DFT results

Compound	Space group	Case	Method	Volume [A^3/atom]
AuSn<sub>8</sub>Sb	C222, no. 21	-	PBE	28.3
TaW<sub>2</sub>Mo<sub>2</sub>C<sub>5</sub>	P3m1, no. 156	P3m1 order with 7% unlike pairs	PET-MAD-S 1.6 (machine-learned potential)	10.7
Ge4SSe2Te	Pm	Pm order with 67% unlike pairs	rev-vdW-DF2	24.1
RuCoNiSi6	P3m1	at 4.5 GPa	SevenNet-0 (machine-learned potential)	13.4
Hf<sub>5</sub>N<sub>5</sub>O<sub>2</sub>	C2/m, no. 12	-1% uniaxial strain along [010]	r2SCAN	11.4
Sc<sub>2</sub>Ti<sub>2</sub>Se<sub>7</sub>	C2/m, no. 12	-	vdW-DF2	29.6
Na2Bi2O3Se	Imm2	-	PBE	21.5
Ag3Cu3Sn2	Pmm2	at 5 GPa	MACE-MPA-0 (machine-learned potential)	16.2